A sheet of BiSbTe$_3$ (two layers, parallel, Te over a deeper Te) was studied in PBE+D3 (remark: doubtful), where its VBM depth below vacuum equals 4.9 eV. A sheet of MnBi$_2$Te$_4$ (two layers, parallel, Te over Te) was studied in LDA, where its VBM depth below vacuum equals 4.8 eV.